Simulation summary

- CoNi2Ga [P4/mmm], -1% uniaxial strain along [001]: HSE calculated E_gap 0.00 eV
- MgZn₄SeS₂Te₂ [#8]: r2SCAN+D3(BJ) calculated E_gap 1.74 eV